Calculated properties

Task: estimate the r2SCAN meta-GGA result for NaMnBi (space group P4/nmm) (-0.75% biaxial strain in the (110) plane) (remark: doubtful).
Answer: minimum distance from Na to its nearest neighbors 3.259 Å and longest Na bond length in the first coordination shell 3.439 Å

Q: What does DFT (PBE) give for Bi3AgNa2S6 (space group C2/m, no. 12)?
A: The minimum distance from Na to its nearest neighbors is 2.894 Å and the longest Na bond length in the first coordination shell is 2.951 Å.